According to RPBE-D3//r2SCAN+rVV10, SiHMe3 adsorbed on bare amorphous InGaZnO4 (molecular adsorption, coverage 0.86 nm⁻²) (remark: not checked against measurements; one small patch, and a learned potential made the glass; at best metastable, as a reacted form is lower in r2SCAN+rVV10) has an adsorption energy (negative if bound) of -1.02 eV.
According to RPBE-D3//r2SCAN+rVV10, acetic acid adsorbed on α-quartz SiO2(0001) with 9.7 geminal silanols per nm² (molecular adsorption, coverage 0.70 nm⁻²) (remark: the same calculation in r2SCAN+rVV10 missed its lab check) has an adsorption energy (negative if bound) of -0.51 eV.